## amorphous Al2O3 with 7.2 OH per nm², reaction InMe3 → InMe2* + Me* (InMe3 = trimethylindium), 1.11 nm² cell, gas at 10 Pa
transition-state theory on ωB97M-V//r2SCAN+rVV10 results
remark: r2SCAN+rVV10 missed its lab check on sticking probabilities; includes a surface proton's move; one patch of a glass that a learned potential made; the slab has a lower form; with estimated vibrations
log10[k(250 °C)/s⁻¹] for the adsorbed precursor state reacting: 8.2

## amorphous HfO2 with 6.7 OH nm⁻² after the reaction O-H* + MoO2Cl2 → O-MoO2Cl* + HCl, reaction MoO2Cl* + H2 → MoHOCl(OH)*, A = 1.19 nm², P = 10 Pa
transition-state theory on HSE06-D3(BJ)//r2SCAN+rVV10 results
remark: not checked against measurements; a lower path may exist; one patch of a glass that a learned potential made; with estimated vibrations
log10[k(250 °C)/s⁻¹] for the adsorbed precursor state reacting: -3.7

## OH-terminated amorphous SiO2 (4.1 OH nm⁻²), reaction O-[C6H15Si]* + HfCp(NMe2)3 → O-Hf(C5H5)(NMe2)2* + [C6H15Si]NMe2 (HfCp(NMe2)3 = (cyclopentadienyl)tris(dimethylamido)hafnium) at a full inhibitor layer of butyl(dimethylamino)dimethylsilane (bound by SiMe2(nBu)(NMe2) + H* → SiC6H15* + C2H7N; 2.1 per nm²), less one molecule per cell,, A = 1.45 nm², P = 10 Pa
transition-state theory on ωB97M-V//r2SCAN+rVV10 results
remark: not checked against measurements; from a constrained structure, not a true saddle; one patch of a glass that a learned potential made; the slab has a lower form; with estimated vibrations
log10[k(250 °C)/s⁻¹] for the adsorbed precursor state reacting: -3.6

## clean (110) surface of tungsten, reaction PhPO3H2 → C6H6O3P* + H* (by O-H scission; PhPO3H2 = phenylphosphonic acid), A = 1.13 nm², P = 10 Pa
transition-state theory on optB88-vdW//r2SCAN+rVV10 results
remark: r2SCAN+rVV10 missed its lab check on sticking probabilities
log10[k(250 °C)/s⁻¹] for the adsorbed precursor state reacting: 12.7
log10 of the reverse rate constant in s⁻¹ at 250 °C: -4.5
log10 of the reaction probability per surface collision at 250 °C: 0.0

## bare Cu(111), reaction Hf(OtBu)4 → Hf(OtBu)3* + OtBu* (Hf(OtBu)4 = tetrakis(tert-butoxo)hafnium) at a full inhibitor layer of butylphosphonic acid (bound by BuPO3H2 → PC4H10O3* + ½ H2; 5.4 per nm²), less one molecule per cell,, 1.48 nm² cell, gas at 10 Pa
transition-state theory on rev-vdW-DF2//r2SCAN+rVV10 results
remark: not checked against measurements; a surface atom is drawn up, over an unknown barrier; from a constrained structure, not a true saddle; the inhibitors move aside, over an unknown barrier; the reference layer relaxed to a lower form; with estimated vibrations
log10[k(250 °C)/s⁻¹] for the adsorbed precursor state reacting: -21.5

## clean (110) surface of molybdenum, reaction Mo(PhEt)2 → Mo(PhEt)* + PhEt* (Mo(PhEt)2 = bis(ethylbenzene)molybdenum) at a full inhibitor layer of butanal (bound by butanal → C4H7O* + ½ H2; 5.9 per nm²), less one molecule per cell,, A = 1.54 nm², P = 10 Pa
transition-state theory on rev-vdW-DF2//r2SCAN+rVV10 results
remark: not checked against measurements; a structure isn't fully relaxed; from a constrained structure, not a true saddle; the inhibitors move aside, over an unknown barrier; with estimated vibrations
log10[k(250 °C)/s⁻¹] for the adsorbed precursor state reacting: -63.7

## a-WO3 surface (4.1 OH nm⁻²) representing the native oxide of tungsten, reaction O-H* + RuO4 → O-RuO3(OH)*, A = 1.46 nm², P = 10 Pa
transition-state theory on optB88-vdW//r2SCAN+rVV10 results
remark: r2SCAN+rVV10 missed its lab check on sticking probabilities; a lower path may exist; one patch of a glass that a learned potential made; with estimated vibrations
log10[k(250 °C)/s⁻¹] for the adsorbed precursor state reacting: 0.3

## Si(100)-(2×1), with one OH and one H on each dimer, and every OH on the same side of the row, reaction Si-H* + aniline → Si-NHPh* + H2, 1.18 nm² cell, gas at 10 Pa
transition-state theory on rev-vdW-DF2//r2SCAN+rVV10 results
remark: this method missed its lab check on sticking probabilities; with estimated vibrations
log10[k(250 °C)/s⁻¹] for the adsorbed precursor state reacting: -3.7

## clean (0001) surface of ruthenium, reaction [C4H9S]* + RuCpEt(CO)2 → [C4H9S]Ru(C5H5)Et(CO)* + CO (RuCpEt(CO)2 = dicarbonyl(cyclopentadienyl)(ethyl)ruthenium) at a full inhibitor layer of butanethiol (bound by BuSH → C4H9S* + ½ H2; 5.7 per nm²), less one molecule per cell,, A = 1.57 nm², P = 10 Pa
transition-state theory on rev-vdW-DF2//r2SCAN+rVV10 results
remark: not checked against measurements; from a constrained structure, not a true saddle; with estimated vibrations
log10[k(250 °C)/s⁻¹] for the adsorbed precursor state reacting: -15.9

## amorphous Si3N4 with 4.3 NH2 and 4.3 NH per nm², reaction Ru(tmm)(CO)3 → Ru(tmm)(CO)2* + CO (Ru(tmm)(CO)3 = tricarbonyl(trimethylenemethane)ruthenium) at a full inhibitor layer of methanesulfonic acid (bound by MeSO3H + NH2* → CH3SO3* + NH3; 3.4 per nm²), 1.16 nm² cell, gas at 10 Pa
transition-state theory on optB88-vdW//r2SCAN+rVV10 results
remark: not checked against measurements; from a constrained structure, not a true saddle; its edge-sharing tetrahedra may be unusually reactive; one patch of a glass that a learned potential made; the slab has a lower form; with estimated vibrations
log10[k(250 °C)/s⁻¹] for the adsorbed precursor state reacting: -24.7

## monoclinic ZrO2(-111), hydroxylated (4.5 bridging OH per nm²), reaction [C5H13O2Si]* + Ru(tmm)(CO)3 → [C5H13O2Si]Ru(tmm)(CO)2* + CO (Ru(tmm)(CO)3 = tricarbonyl(trimethylenemethane)ruthenium) at a full inhibitor layer of trimethoxy(propyl)silane (bound by Si(nPr)(OMe)3 + H* → SiC5H13O2* + CH4O; 2.3 per nm²), less one molecule per cell,, A = 1.33 nm², P = 10 Pa
transition-state theory on optB88-vdW//r2SCAN+rVV10 results
remark: not checked against measurements; from a constrained structure, not a true saddle; with estimated vibrations
log10[k(250 °C)/s⁻¹] for the adsorbed precursor state reacting: -22.1

## OH-terminated amorphous Ta2O5 (4.7 OH nm⁻²), reaction Ru(tmm)(CO)3 → Ru(tmm)(CO)2* + CO (Ru(tmm)(CO)3 = tricarbonyl(trimethylenemethane)ruthenium) at a full inhibitor layer of ethanol (bound by EtOH + OH* → C2H5O* + H2O; 4.7 per nm²), A = 1.27 nm², P = 10 Pa
transition-state theory on optB88-vdW//r2SCAN+rVV10 results
remark: not checked against measurements; a surface atom is drawn up, over an unknown barrier; from a constrained structure, not a true saddle; one patch of a glass that a learned potential made; the slab has a lower form; with estimated vibrations
log10[k(250 °C)/s⁻¹] for the adsorbed precursor state reacting: -20.8

## Cu2O(100) with 5.6 bridging OH per nm² (a model of copper's native oxide), reaction [C4H9O3P]H* + MoCl5 → [C4H9O3P]MoCl4* + HCl at a full inhibitor layer of butylphosphonic acid (bound by BuPO3H2 + OH* → PC4H10O3* + H2O; 5.6 per nm²), less one molecule per cell,, 1.43 nm² cell, gas at 10 Pa
transition-state theory on optB88-vdW//r2SCAN+rVV10 results
remark: not checked against measurements; from a constrained structure, not a true saddle; its electronic state is in doubt; the adsorbed precursor is ionized, so this holds only at about one per cell; the reference layer relaxed to a lower form; the true top may be higher; with estimated vibrations
log10[k(400 °C)/s⁻¹] for the adsorbed precursor state reacting: -4.0

## O-terminated TiN(111) with 1 ML O on the sites of the next N layer and H on 1/3 of the O atoms, reaction O-H* + HfCpCl3 → O-HfCl3* + CpH (HfCpCl3 = trichloro(cyclopentadienyl)hafnium), A = 0.93 nm², P = 10 Pa
transition-state theory on optB88-vdW//r2SCAN+rVV10 results
remark: r2SCAN+rVV10 missed its lab check on sticking probabilities; with estimated vibrations
log10[k(250 °C)/s⁻¹] for the adsorbed precursor state reacting: 4.6